Simulation summary

r2SCAN with spin–orbit coupling run on AgFeCaP (P4/nmm, No. 129) finished: orbital moments (spins along [1 −1 0], Fe) = 0.060 μB, orbital moments (spins along c, Fe) = 0.049 μB
r2SCAN with spin–orbit coupling run on Zn₂Ru₄ZrGe (P4/mmm, No. 123) finished: orbital moments (spins along c, Zr) = -0.004 μB, orbital moments (spins along c, Ru) = 0.034 μB, orbital moments (spins along a, Ru) = 0.034 μB
r2SCAN with spin–orbit coupling run on Al₄RhNi₁₅ (P4/mmm, No. 123) finished: orbital moments (spins along c, Rh) = 0.061 μB, orbital moments (spins along a, Rh) = 0.077 μB
r2SCAN with spin–orbit coupling run on Ni₆CrMg (P4/mmm, No. 123) finished: orbital moments (spins along c, Cr) = 0.003 μB, orbital moments (spins along a, Cr) = -0.002 μB
r2SCAN with spin–orbit coupling run on V2Pd9Al (P4/mmm) finished: orbital moments (spins along c, V) = 0.001 μB, orbital moments (spins along a, V) = 0.005 μB
r2SCAN with spin–orbit coupling run on Fe3GaN (R-3m) finished: orbital moments (spins along c, Ga) = -0.004 μB, orbital moments (spins along a, Ga) = 0.001 μB
r2SCAN with spin–orbit coupling run on IrNi₅ (P4/mmm, No. 123) finished: orbital moments (spins along c, Ir) = 0.077 μB, orbital moments (spins along a, Ir) = 0.074 μB
r2SCAN with spin–orbit coupling run on Ir₂Co (Immm, No. 71) finished: orbital moments (spins along b, Co) = 0.079 μB, orbital moments (spins along b, Ir) = 0.017 μB, orbital moments (spins along c, Co) = 0.064 μB, orbital moments (spins along c, Ir) = -0.005 μB
r2SCAN with spin–orbit coupling run on MnLuCsSe₃ (Cmcm, No. 63) finished: orbital moments (spins along [0.04 1 0], Mn) = 0.022 μB, orbital moments (spins along [1 0 0], Mn) = 0.020 μB
r2SCAN with spin–orbit coupling run on AuPt₆Mn (P4/mmm, No. 123) finished: orbital moments (spins along c, Mn) = 0.033 μB, orbital moments (spins along a, Mn) = 0.033 μB
r2SCAN with spin–orbit coupling run on Ni₂FeCr (P4/mmm, No. 123) finished: orbital moments (spins along c, Cr) = -0.008 μB, orbital moments (spins along c, Fe) = 0.058 μB, orbital moments (spins along a, Cr) = 0.001 μB, orbital moments (spins along a, Fe) = 0.051 μB
r2SCAN with spin–orbit coupling run on Fe₁₄MoSi (Cmmm, No. 65) finished: orbital moments (spins along c, Mo) = 0.018 μB, orbital moments (spins along b, Mo) = 0.002 μB
r2SCAN with spin–orbit coupling run on RuNiSrAs₂ (I4̄m2, No. 119) finished: orbital moments (spins along c, Ni) = 0.008 μB
r2SCAN with spin–orbit coupling run on Zn₄CuFe (Cmmm, No. 65) finished: orbital moments (spins along a, Fe) = 0.055 μB, orbital moments (spins along c, Fe) = 0.052 μB
r2SCAN with spin–orbit coupling run on Rh₃Ni₃Mo (P6₃/m, No. 176) finished: orbital moments (spins along c, Mo) = 0.005 μB
r2SCAN with spin–orbit coupling run on Al₃Fe₂ (I4/mmm, No. 139) finished: orbital moments (spins along [1 −1 0], Fe) = 0.049 μB, orbital moments (spins along c, Fe) = 0.041 μB
r2SCAN with spin–orbit coupling run on GaMnSrP (P4/nmm, No. 129) finished: orbital moments (spins along c, Mn) = 0.010 μB, orbital moments (spins along a, Mn) = 0.012 μB
r2SCAN with spin–orbit coupling run on BiGdCa₂O₆ (R3, No. 146) finished: orbital moments (spins along c, Gd) = 0.016 μB, orbital moments (spins along a, Gd) = 0.015 μB
r2SCAN with spin–orbit coupling run on Co2Ni4Zn (C2/m) finished: orbital moments (spins along [1 0 −0.47], Co) = 0.082 μB, orbital moments (spins along [0.34 0 1], Co) = 0.071 μB
r2SCAN with spin–orbit coupling run on MnBi₆Se₁₀ (R3̄m, No. 166) finished: orbital moments (spins along c, Mn) = 0.012 μB, orbital moments (spins along a, Mn) = 0.012 μB
r2SCAN with spin–orbit coupling run on CoYGeH (P4/nmm, No. 129) finished: orbital moments (spins along c, Co) = 0.052 μB, orbital moments (spins along a, Co) = 0.051 μB
r2SCAN with spin–orbit coupling run on KMoS₂O₈ (P3̄, No. 147) finished: orbital moments (spins along c, Mo) = -0.063 μB, orbital moments (spins along a, Mo) = -0.070 μB
r2SCAN with spin–orbit coupling run on VTiI₆ (P3̄1m, No. 162) finished: orbital moments (spins along [1 −1 0], V) = 0.007 μB, orbital moments (spins along [1 −1 0], I) = 0.006 μB
r2SCAN with spin–orbit coupling run on Pt₉MnY₂ (P4/mmm, No. 123) finished: orbital moments (spins along c, Mn) = 0.028 μB, orbital moments (spins along a, Mn) = 0.024 μB
r2SCAN with spin–orbit coupling run on Pt₃Pd₁₂Fe (P4/mmm, No. 123) finished: orbital moments (spins along c, Fe) = 0.041 μB, orbital moments (spins along a, Fe) = 0.048 μB
r2SCAN with spin–orbit coupling run on Fe₂Rb₄O₅ (C2/c, No. 15) finished: orbital moments (spins along [−0.93 0 1], Fe) = 0.017 μB, orbital moments (spins along [1 0 0.93], Fe) = 0.017 μB
r2SCAN with spin–orbit coupling run on Pd₈MnV₂ (C2/m, No. 12) finished: orbital moments (spins along [−0.05 0 1], V) = 0.022 μB, orbital moments (spins along [−0.05 0 1], Mn) = 0.015 μB, orbital moments (spins along [1 0 0.85], V) = 0.006 μB, orbital moments (spins along [1 0 0.85], Mn) = 0.017 μB
r2SCAN with spin–orbit coupling run on Fe4NiRh3 (I4/mmm) finished: orbital moments (spins along c, Fe) = 0.062 μB, orbital moments (spins along a, Fe) = 0.064 μB
r2SCAN with spin–orbit coupling run on SnCo₂Ti₂ (Cmmm, No. 65) finished: orbital moments (spins along c, Co) = 0.039 μB, orbital moments (spins along c, Sn) = 0.000 μB, orbital moments (spins along a, Sn) = 0.002 μB
r2SCAN with spin–orbit coupling run on YCo2Ge2 (I4/mmm) finished: orbital moments (spins along [1 −1 0], Co) = 0.058 μB, orbital moments (spins along [110], Co) = 0.039 μB
r2SCAN with spin–orbit coupling run on Mn2Pt3Cu3 (Pmmm) finished: orbital moments (spins along b, Mn) = 0.029 μB, orbital moments (spins along c, Mn) = 0.025 μB
r2SCAN with spin–orbit coupling run on MnTlLiBr₆ (P312, No. 149) finished: orbital moments (spins along [0.56 0 1], Mn) = 0.015 μB, orbital moments (spins along [120], Mn) = 0.015 μB